Calculated properties

zinc-blende aluminum antimonide, N_{Sb} defect / r2SCAN+rVV10 / Bader charge of the N atom in charge state 0: -2.44 e / Bader charge of the N atom in charge state -1: -2.52 e / Bader charge of the N atom in charge state -2: -2.59 e
interstitial N in a stack of monoclinic HfO2(001) between Ti3AlC(001) electrodes, in the electrode's outer plane at interface 1, 7.5×10¹³ per cm² / LAK (remark: one site in one model) / Bader charge of the N atom: -2.24 e
2H-WS2 [P63/mmc], interstitial N / r2SCAN+rVV10 / Bader charge of the N atom in charge state 0: -1.46 e / Bader charge of the N atom in charge state -1: -1.43 e
monoclinic hafnium oxide [P2₁/c, #14], Nᵢ defect / r2SCAN / Bader charge of the N atom in charge state +3: 0.48 e / Bader charge of the N atom in charge state +2: 0.19 e / Bader charge of the N atom in charge state +1: -0.19 e / Bader charge of the N atom in charge state 0: -0.56 e / Bader charge of the N atom in charge state -1: -0.95 e